Simulation summary

[r2SCAN] PdCu7 (Fm-3m): DOS within ~0.2 eV of E_F = 0.275 states/eV per atom
[HISS+SOC] Al2ScZn (F-43m): DOS within ~0.2 eV of E_F = 0.548 states/eV per atom